Computed values

We ran HSE06 on a neutral Au vacancy (site 3 of 3) in AuSn3 [C2] (32-atom cell) and found that its average DOS within approximately ±0.4 eV of the Fermi level is 0.386 states/eV per atom.
We ran WC on L12 TiAl3 [Pm-3m] and found that its average DOS within approximately ±0.4 eV of the Fermi level is 0.575 states/eV per atom.
We ran AM05 on As4 Cd1 Ge1 Pb1 Zn1 [C2] and found that its average DOS within approximately ±0.4 eV of the Fermi level is 0.190 states/eV per atom.
When antimony substituting for tellurium (Sb_Te) (site 4 of 4) in Hf1 Se4 Te4 Zr3 [Cm] (6.25% Sb) is calculated with HSE06+D3(BJ), the average DOS within approximately ±0.4 eV of the Fermi level is 0.116 states/eV per atom.
We ran vdW-DF-C09 on Ti9In3O2 [P-3m1] and found that its average DOS within approximately ±0.4 eV of the Fermi level is 1.072 states/eV per atom.
When Br3 Cl1 Cs2 I2 Ta1 [Fmm2] is calculated with HSE06 (remark: doubtful: a missing or small moment may come from starting with too little spin, or none), the average DOS within approximately ±0.4 eV of the Fermi level is 0.361 states/eV per atom.
We ran SCAN on a neutral Si vacancy (next to 4 Mo, 5 Si and 1 W) in NbWMo2Si8 [I4/mmm] (24-atom cell) and found that its average DOS within approximately ±0.4 eV of the Fermi level is 0.382 states/eV per atom.
When Ba3 Pt4 Sn4 [I-43m] is calculated with BEEF-vdW, the average DOS within approximately ±0.4 eV of the Fermi level is 0.653 states/eV per atom.
When tin substituting for aluminum (Sn_Al) (site 3 of 4) in Al7 Rh2 Ru5 [P2/m] (1 in 14) is calculated with LDA, the average DOS within approximately ±0.4 eV of the Fermi level is 0.582 states/eV per atom.
We ran PBEsol on zinc substituting for cobalt (Zn_Co) in Al4 Co2 Pt1 Ru1 [C2/m] (1 in 8) and found that its average DOS within approximately ±0.4 eV of the Fermi level is 0.339 states/eV per atom, its spin polarization near the Fermi level is 1.87 %, its total spin magnetic moment of the cell is 1.175 μB and its largest local spin magnetic moment μ_spin is 0.371 μB.
We ran r2SCAN+SOC on zinc substituting for aluminum (Zn_Al) in Al1 Ge4 Hf2 [P-4m2] (25% Zn) and found that its average DOS within approximately ±0.4 eV of the Fermi level is 0.286 states/eV per atom.
When tellurium substituting for selenium (Te_Se) (next to 2 Sc and 4 Y) in Sc1 Se2 Y1 [P4/mmm] (1 in 16) is calculated with r2SCAN+SOC, the average DOS within approximately ±0.4 eV of the Fermi level is 0.605 states/eV per atom.
When a neutral missing indium atom (v_In) in As1 Ga3 In1 Sb3 [Cm] (32-atom cell) is calculated with PBEsol, the average DOS within approximately ±0.4 eV of the Fermi level is 0.407 states/eV per atom.
We ran WC on neutral antisite rhodium on the yttrium sublattice (Rh_Y) in Ga6 Rh1 Y2 [P-3] (27-atom cell) and found that its average DOS within approximately ±0.4 eV of the Fermi level is 0.477 states/eV per atom.
We ran PBEsol on bromine substituting for sulfur (Br_S) in N2 S1 Zr3 [P6_3/mmc] (1 in 6) and found that its average DOS within approximately ±0.4 eV of the Fermi level is 0.294 states/eV per atom.
We ran SCAN+rVV10 on magnesium substituting for palladium (Mg_Pd) in Pd1 Ta1 [P4/nmm] (1 in 16) and found that its average DOS within approximately ±0.4 eV of the Fermi level is 0.639 states/eV per atom.
When a neutral Zr-on-Al antisite (next to 5 Al, 8 Cu and 1 Zr) in ZrCu7Al5 [Cm] (26-atom cell) is calculated with r2SCAN+SOC, the average DOS within approximately ±0.4 eV of the Fermi level is 0.325 states/eV per atom.
When a neutral Y vacancy (3-fold site) in Y8CTe3S3 [R-3m] (30-atom cell) is calculated with r²SCAN, the average DOS within approximately ±0.4 eV of the Fermi level is 0.504 states/eV per atom.
We ran r²SCAN on In3 Y5 [C2/c] (remark: doubtful: the average over energy may be far from the value at the Fermi level itself, and can even change the other way) and found that its average DOS within approximately ±0.4 eV of the Fermi level is 0.797 states/eV per atom.
We ran HSE12 on ruthenium substituting for osmium (Ru_Os) in NdOs4P12 skutterudite (1 in 8) and found that its average DOS within approximately ±0.4 eV of the Fermi level is 0.211 states/eV per atom, its spin polarization near the Fermi level is -4.20 %, its total spin magnetic moment of the cell is 6.618 μB and its largest local spin magnetic moment μ_spin is 3.049 μB.
We ran TM on cadmium substituting for indium (Cd_In) (site 2 of 4) in Al1 Ga1 In4 Sb6 [C2] (1 in 12) and found that its average DOS within approximately ±0.4 eV of the Fermi level is 0.398 states/eV per atom.
When zirconium substituting for hafnium (Zr_Hf) (12-fold site) in As2 Ge1 Hf6 [P31m] (1 in 18) is calculated with PBEsol, the average DOS within approximately ±0.4 eV of the Fermi level is 0.462 states/eV per atom.
We ran OFR2 on platinum substituting for iridium (Pt_Ir) in Fe1 Ir3 [Pm-3m] (16.7% Pt) (remark: doubtful) and found that its average DOS within approximately ±0.4 eV of the Fermi level is 0.993 states/eV per atom and its largest local spin magnetic moment μ_spin is 2.973 μB.
When Al1 La3 Sn2 Tl3 [Cm] is calculated with optB88-vdW, the average DOS within approximately ±0.4 eV of the Fermi level is 0.376 states/eV per atom.
We ran TM on N3 Rh1 Sr3 [P6_3/m] and found that its average DOS within approximately ±0.4 eV of the Fermi level is 0.625 states/eV per atom.
When Hf3 P18 W2 Zr13 [C2] (far pair) is calculated with r²SCAN, the average DOS within approximately ±0.4 eV of the Fermi level is 0.522 states/eV per atom.
When Ni substituting for Co in HfCo4Ag [F-43m] (1 in 16) is calculated with PBEsol, the average DOS within approximately ±0.4 eV of the Fermi level is 1.209 states/eV per atom, the spin polarization near the Fermi level is -57.08 %, the total spin magnetic moment of the cell is 16.91 μB and the largest local spin magnetic moment μ_spin is 1.272 μB.
When a neutral missing arsenic atom (v_As) (5-fold site) in As3 Ge1 Hf2 [P-4m2] (24-atom cell) is calculated with HSE06, the average DOS within approximately ±0.4 eV of the Fermi level is 0.194 states/eV per atom.
We ran GAM on a neutral missing copper atom (v_Cu) in Ba1 Cu2 Si1 [R-3m] (32-atom cell) and found that its average DOS within approximately ±0.4 eV of the Fermi level is 0.453 states/eV per atom.
We ran rVV10 on a neutral missing selenium atom (v_Se) (site 3 of 3) in Se6 Ti1 Zr2 [P-3m1] (36-atom cell) and found that its average DOS within approximately ±0.4 eV of the Fermi level is 0.432 states/eV per atom.
When zirconium substituting for hafnium (Zr_Hf) in Cu1 Ga1 Hf1 Pd1 [F-43m] (1 in 8) is calculated with PBEsol, the average DOS within approximately ±0.4 eV of the Fermi level is 0.378 states/eV per atom.
When Cr substituting for Sn in IrSn2 [Fm-3m] (1 in 16) is calculated with r²SCAN, the average DOS within approximately ±0.4 eV of the Fermi level is 0.423 states/eV per atom, the spin polarization near the Fermi level is 5.32 %, the total spin magnetic moment of the cell is 2.621 μB and the largest local spin magnetic moment μ_spin is 3.409 μB.